First-principles data

r²SCAN+rVV10 predicts that the etch step *AlCl + HCl(g) → *AlCl-Cl + H (on 1 O) (HCl splitting its H-Cl bond) on chlorinated α-Al$_{2}$O$_{3}$(0001) surface with 5.1 terminal Cl/nm² and 5.1 bridging OH/nm² (1.37 nm² surface cell) has a change in outward dipole moment per cell from the initial surface to the adsorbed products of -0.08 e Å. RPBE on r²SCAN geometries predicts that Au on O's site in IrO2 (space group P42/mnm) (rich limits set by the pure elements or spontaneous vacancies, ignoring other compounds) (remark: not checked against measurements) has a solution energy of Au under Ir-rich conditions, relative to bulk Au of 5.47 eV and a solution energy of Au under O-rich conditions, relative to bulk Au of 6.38 eV. r²SCAN+rVV10//rev-vdW-DF2 predicts that the reaction CH3CH2I* → CH2CH2I* + H* on Mo(110) precovered with 1.8 CH2CHCHCH2 per nm² (1.12 nm² cell) (remark: the same calculation in rev-vdW-DF2 missed its lab check on clean surfaces' barriers; the layer has a lower arrangement that the search missed; any barrier to entering the layer is left out; the saddle is mainly another motion than the bond's breaking; further bonds break past the saddle) has a transition-state energy relative to the gas-phase reactant of -1.30 eV. r²SCAN+rVV10 predicts that one Xe atom in SiO$_{2}$ (amorphous, ordinary density, from bond switching) (static structure, most stable location in one simulation box, center-to-nearest-atom distance in undisturbed glass: 2.8 Å, shortest contact: Xe···O 3.04 Å) (remark: the glass is a bond-switching model) has a Bader effective charge of xenon of 0.05 e, a max. glass-atom displacement of 0.27 Å and a glass-network distortion energy ΔE$_{dist}$ of 0.12 eV.